DFT results

compound & symmetry & theory & result \\
\hline
In1 Nb1 Ru1 S5 & R3m, no. 160 & r2SCAN+rVV10 & density 4.92 g/cm³; energy above competing phases 262 meV/atom; cohesive energy 4.63 eV/atom; states at Fermi level 0.44 per eV per atom \\
NiGaAlS4 & P4122 & r2SCAN+rVV10 & density 3.86 g/cm³; cohesive energy 4.34 eV/atom \\
Cr2RuS5 & C2/c & r2SCAN+rVV10 & density 4.88 g/cm³; energy above competing phases 132 meV/atom; cohesive energy 4.50 eV/atom \\
Fe5 Ga2 Si1 & I4/mmm, no. 139 & r2SCAN & density 7.58 g/cm³; energy above competing phases 46 meV/atom; cohesive energy 4.33 eV/atom; states at Fermi level 0.54 per eV per atom \\
Be23 N22 Si5 & Pmm2, no. 25 & r2SCAN & density 2.99 g/cm³; energy above competing phases 44 meV/atom; cohesive energy 5.57 eV/atom \\
O7 Sc1 V1 W1 & P-1, no. 2 & r2SCAN+rVV10 & density 5.17 g/cm³; energy above competing phases 48 meV/atom; cohesive energy 6.54 eV/atom \\
N5 Nb2 Sc1 Zn1 & P-1, no. 2 & r2SCAN & density 5.71 g/cm³; energy above competing phases 138 meV/atom; cohesive energy 5.76 eV/atom; states at Fermi level 0.12 per eV per atom \\
Cd1 Ge2 O6 V1 & R3, no. 146 & r2SCAN+U & density 6.26 g/cm³; energy above competing phases 71 meV/atom \\
Al2 Au3 Ga4 & Immm, no. 71 & r2SCAN & density 9.23 g/cm³; energy above competing phases 14 meV/atom; cohesive energy 3.48 eV/atom; states at Fermi level 0.27 per eV per atom \\
Bi1 O5 Ru1 & P-1, no. 2 & r2SCAN+rVV10 & density 7.38 g/cm³; energy above competing phases 102 meV/atom; cohesive energy 4.33 eV/atom \\
Li1 S4 Sc1 Zn2 & R3m, no. 160 & r2SCAN & density 3.26 g/cm³; energy above competing phases 64 meV/atom; cohesive energy 3.98 eV/atom \\
As3 Co1 Cr2 V1 & C2/m, no. 12 & r2SCAN+rVV10 & density 6.92 g/cm³; energy above competing phases 35 meV/atom; cohesive energy 4.20 eV/atom; states at Fermi level 0.39 per eV per atom \\
C1 Ga2 & P2/m, no. 10 & r2SCAN & density 5.11 g/cm³; energy above competing phases 59 meV/atom; cohesive energy 4.37 eV/atom; states at Fermi level 0.24 per eV per atom \\
Cd1 Pt4 Th5 & P4/mbm, no. 127 & r2SCAN & density 13.63 g/cm³; energy above competing phases 79 meV/atom; cohesive energy 6.35 eV/atom; states at Fermi level 0.91 per eV per atom \\
Al1 B4 Fe2 Mn2 & Immm, no. 71 & PBEsol & density 6.33 g/cm³; energy above competing phases 8 meV/atom; states at Fermi level 0.48 per eV per atom \\
Ge2 Ir1 O6 & P2_1/c, no. 14 & r2SCAN & density 8.17 g/cm³; energy above competing phases 21 meV/atom; cohesive energy 5.05 eV/atom \\
Cr4 Fe1 Li1 S8 & P-1, no. 2 & r2SCAN & density 3.68 g/cm³; energy above competing phases 45 meV/atom; cohesive energy 4.14 eV/atom \\
Ta3O4N & P-3c1 & r2SCAN & density 10.86 g/cm³; energy above competing phases 48 meV/atom; cohesive energy 7.48 eV/atom; states at Fermi level 0.01 per eV per atom \\
Ga7 Ge2 & I4/mmm, no. 139 & r2SCAN & density 5.86 g/cm³; energy above competing phases 164 meV/atom; cohesive energy 2.91 eV/atom; states at Fermi level 0.32 per eV per atom \\
N1 O1 P1 Zr2 & P4/nmm, no. 129 & r2SCAN+rVV10 & density 5.48 g/cm³; energy above competing phases 244 meV/atom; cohesive energy 6.68 eV/atom \\
YAuF6 & Pna21 & r2SCAN & density 5.41 g/cm³; energy above competing phases 4 meV/atom; cohesive energy 4.43 eV/atom \\
C1 O1 Zn4 & P2_1, no. 4 & r2SCAN & density 5.71 g/cm³; energy above competing phases 101 meV/atom; cohesive energy 3.17 eV/atom; states at Fermi level 0.14 per eV per atom \\
Ag1 Au2 P5 Ti1 & P2_1/m, no. 11 & r2SCAN+rVV10 & density 6.53 g/cm³; energy above competing phases 147 meV/atom; cohesive energy 3.95 eV/atom; states at Fermi level 0.17 per eV per atom \\
Ge1 Te3 Zr1 & Fdd2, no. 43 & r2SCAN+rVV10 & density 5.93 g/cm³; cohesive energy 4.11 eV/atom \\